With r2SCAN on r2SCAN+rVV10 geometries, we obtain for a Ga atom (in C2H6Ga; bonded to 2 C, and to O of the surface) of reacted GaMe3 (split into C2H6Ga (on O) and CH3 (on Si)) on amorphous SiO2 with 4.1 Si-CH3 groups/nm² (coverage 0.69 per nm²) (remark: one small patch, and a learned potential made the glass; other products may be lower) a Bader atomic charge q(Ga) in the electronic ground state of 1.42 e, a Q_Bader of Ga (final state, incl. core-hole charge) of 1.72 e and an increase in the adsorbate's Bader electron population with the core hole (an overestimate of the charge transfer) of 0.23.